At the r²SCAN level, the (11-21) surface of SmMgIn (space group P-62m) (remark: on the MgIn side of (11−21), next to In, Mg and Sm) shows an E_ads(dissociated H2, adjacent fragments, r2SCAN) of -1.20 eV. According to r2SCAN0, Ca23CdZr4O32 (space group Cmmm) has a formation enthalpy of -3.28 eV per atom.